WC predicts that rhombohedral NiRu (#166) has a D(E) averaged from about 0.2 eV below to about 0.2 eV above EF of 1.380 states/eV per atom and a Fermi velocity averaged over the Fermi surface of 3.564 10⁵ m/s.
LAK gives orthorhombic CuCo (#25) ((001) in-plane biaxial strain of +1.5%) a D(E) averaged from about 0.2 eV below to about 0.2 eV above EF of 0.621 states/eV per atom, a spin polarisation near the Fermi level of -56.14 % and a largest local spin magnetic moment μ_spin of 1.994 Bohr magnetons.